Formula & Space group & Case & Method & Remark & Result \\
\hline
Nb$_{6}$MoRu(213) slab & I4/mmm & - & r2SCAN+rVV10 & - & workfunction 3.85 eV \\
InSb$_{2}$Te$_{4}$ & R$\bar{3}$m & - & DFT (r2SCAN) & - & V/N 32.8 Å³/atom \\
beta-GaSe & P6$_{3}$/mmc & temperature: 600, carriers: electrons, doping: 19 & phonons at Γ and the response to a field (r2SCAN+rVV10) & - & ε$_{s}$ (AMSET input) 8.9; effective POP energy 31 meV \\
GaCrSe$_{3}$(001) slab & Pnma & - & r2SCAN+rVV10 & - & surface energy γ 0.40 J m⁻² \\
Ga$_{5}$SnSb$_{3}$Te & P1 & - & Boltzmann equation in r2SCAN+rVV10 & - & off-diagonal share of the phonon thermal conductivity at room temperature (r2SCAN including dispersion interactions) 0.78 %; ratio of maximum to minimum directional lattice thermal conductivity at room temperature from the Boltzmann transport equation with the r2SCAN functional 1.08; minimum principal component of κ$_{ph}$(300 K) from the BTE at the r²SCAN level 13.21 W/mK; mean phonon Γ/ω (r2SCAN+vdW, 300 K) 0.7 %; average κ$_{L}$ at room temperature (BTE, r2SCAN) 13.82 W/mK \\
BaInGeF(01$\bar{1}$2) slab & P3m1 & - & DFT (r2SCAN) & may be polar & surface energy γ 0.56 J m⁻² \\
AgMgGaSe$_{3}$ & Cc & temperature: 300 & DFT (r2SCAN) & - & c-axis lattice thermal conductivity at room temperature from the Boltzmann transport equation with r2SCAN 1.52 W/mK \\
Sr$_{14}$Nb$_{6}$O$_{29}$(001) slab & P1 & - & DFT (r2SCAN) & may be polar & surface energy γ 0.81 J m⁻² \\
NiGeO3 & R-3 & - & r2SCAN+U, with HSE06's ε∞ & - & highest Γ-point phonon frequency including LO–TO splitting 728 cm⁻¹ \\
Sc3Pt2In3 & P-62m & (10-11) surface & DFT (r2SCAN) & - & surface energy γ 1.35 J m⁻² \\
Ba$_{3}$Cr$_{2}$Se$_{6}$ & R$\bar{3}$c & - & DFT (r2SCAN) & - & bulk modulus B 49 GPa \\
Sr2MgWO6 & I4/m & gap: HSE06, wavelength: 589, thickness: 500 & an independent-particle absorption spectrum (r2SCAN, shifted to HSE06's gap) & - & theoretical optical absorption edge minus bandgap 0.23 eV; 589 nm refractive index 2.10; birefringence at 589 nm 0.007 \\
FeCo$_{3}$Al$_{2}$(110) slab & P4/mmm & - & DFT (r2SCAN) & - & workfunction 4.91 eV \\
FeIrO$_{4}$ & I4$_{1}$md & - & r2SCAN+U & - & bulk modulus B 226 GPa \\
TbNbRu$_{2}$ & Fm$\bar{3}$m & - & DFT (r2SCAN) & - & enthalpy of formation -0.32 eV/atom \\
Pr$_{2}$C$_{2}$H & C2/m & - & DFT (r2SCAN) & - & V/N 17.5 Å³/atom \\
NbCuSi & P4/nmm & - & PBEsol with the coupling to phonons & - & Sommerfeld coefficient 1.31 mJ/(mol K²) \\
CdSiN$_{2}$ & Pna2$_{1}$ & - & r2SCAN+rVV10 & - & κ$_{L}$ along a at room temperature (BTE, r2SCAN) 24.83 W/mK; component of the lattice thermal conductivity tensor along b at room temperature (DFT-r2SCAN, BTE) 28.45 W/mK; c-axis lattice thermal conductivity at room temperature from the Boltzmann transport equation with r2SCAN 29.79 W/mK; κ-weighted median phonon MFP (r2SCAN, BTE, 300 K) 435.0 nm; directionally averaged lattice thermal conductivity κ$_{l}$ at room temperature for a monoisotopic composition (Peierls–Boltzmann equation, r2SCAN) 28.95 W/mK; relative weight of four-phonon processes in the scattering of heat-conducting phonons at room temperature (r2SCAN Boltzmann transport) 5.6 % \\
LaNiSi$_{2}$(111) slab & Cmcm & non-spin-polarized & DFT (r2SCAN) & - & surface energy γ 1.32 J m⁻² \\
ScTi$_{2}$O$_{5}$ & C2/c & - & DFT (r2SCAN) & - & elastic shear modulus 88 GPa; Young's modulus 230 GPa \\
YPtAs(11$\bar{2}$8) slab & P6$_{3}$/mmc & - & r2SCAN+rVV10 & - & workfunction 3.99 eV \\
K$_{2}$Cr$_{3}$Te$_{6}$ & C2/m & - & r2SCAN+rVV10, from the optical spectrum & - & free-carrier plasma energy 2.13 eV \\
monoclinic SrAl$_{2}$O$_{4}$ & - & - & DD-r2SCANH with spin-orbit coupling & - & excess of the smallest direct bandgap over the fundamental bandgap at the DD-r2SCANH level 0.09 eV \\
RbF·H2O & Pnma & - & hybrid DFT (HSE06) & - & theoretical min. direct gap 7.60 eV \\